SrMgRuGa2 in P4/mmm was studied in DFT-r2SCAN, where its average Sr Bader charge equals 1.35 e, its average Mg Bader charge equals 1.32 e, its average Ru Bader charge equals -2.18 e and its average Ga Bader charge equals -0.25 e. cubic K2NaYF6 was studied in DFT-HSE06, where its calculated smallest direct gap equals 8.58 eV and its calculated band gap with SOC equals 8.57 eV. Mn2FeAl in P4mm was studied in DFT-r2SCAN, where its occupation n_3d per Mn atom equals 5.7, its occupied Mn 3d band centre relative to E_F equals -2.70 eV, its occupation n_3d per Fe atom equals 6.8, its occupied Fe 3d band centre relative to E_F equals -2.70 eV, its occupation n_3p per Al atom equals 2.6 and its occupied Al 3p band centre relative to E_F equals -3.88 eV. AgCrP2S6 in P2/c was studied in DFT-r2SCAN, where its ⟨μ_spin(Cr)⟩ including induced moments equals 2.9 Bohr magnetons. Within DFT-r2SCAN, TiPd4Zn3 in I4/mmm, #139 is found to have a titanium electric field gradient (V_zz) of -0.09 ×10²¹ V/m², an EFG asymmetry parameter η at the Ti site of 0.00, a magnitude of e²qQ/h at the Ti site of 0.520 MHz, a position of the highest-frequency peak in the titanium NQR spectrum of 0.111 MHz, a palladium electric field gradient (V_zz) of -2.27 ×10²¹ V/m² and an EFG asymmetry parameter η at the Pd site of 0.83. Within DFT-r2SCAN, ZrCu9In2 in R-3m, #166 is found to have a lightness (L*) of 85, an a* of -2, a CIE b* of 6 and a C* value in CIELAB color space of 6. Sc2Rh4GaAl in P4/mmm, #123 was studied in DFT-r2SCAN, where its unscreened Drude plasma frequency ħω_p equals 2.91 eV, its lowest volume plasmon energy E_p equals 15.29 eV, its localised surface plasmon Q factor (−ε_1/ε_2) for 633 nm light equals 0.21, its solar absorptance of an opaque sample equals 46 %, its fraction of daylight transmitted by a 10-nm-thick film equals 37 % and its width of the hyperbolic region equals 0.00 eV. benitoite-type BaTiSi3O9 was studied in r2SCAN shifted to the HSE06 gap, where its absorption threshold for vertical transitions at α = 1 μm⁻¹ equals 5.06 eV, its calculated optical absorption onset relative to E_g equals 0.02 eV, its absorption threshold for vertical transitions at α = 10 μm⁻¹ equals 5.27 eV, its direct optical absorption coefficient α at λ = 589 nm equals 0.00 per μm and its η_max of an ideal 0.5 μm thick solar cell (direct transitions only) equals 0.0 %.